First-principles data

Within PET-MAD-S 1.6 (machine-learned potential), Ta₃WC₂ (P3m1) is found to have an elastic constant C44 of 105.9 GPa, an isotropic Poisson ratio (VRH) of 0.295, an aggregate compressional wave velocity V_P of 5.301 km/s, a polycrystalline transverse sound velocity of 2.858 km/s and a Debye temperature from elastic constants of 399.6 K.